Simulation summary

2D Ga2S3 monolayer of the α-In2Se3 structure type, at +1% biaxial strain, in a form that is polar, but stacked as AbBaC, on the polar form's lattice by r2SCAN+rVV10 (remark: not checked against measurements) -> E − E_polar 4.54 meV per 5-atom cell
2D In2S3 monolayer of the α-In2Se3 structure type, in a form that is polar, but stacked as AbBaC, on the polar form's lattice by r2SCAN+rVV10 (remark: not checked against measurements) -> E − E_polar 4.96 meV per 5-atom cell
an α-In2Se3-type monolayer of Ga2Se3, at -4% biaxial strain, in a form with sixfold metals and the middle anion centred (AbCaB), on the polar form's lattice by r2SCAN+rVV10 (remark: not checked against measurements) -> E − E_polar 285.48 meV per 5-atom cell
α-In2Se3 monolayer, at -4% biaxial strain, in a form that is polar, but stacked as AbBaC, on the polar form's lattice by LDA (remark: not checked against measurements) -> E − E_polar 19.74 meV per 5-atom cell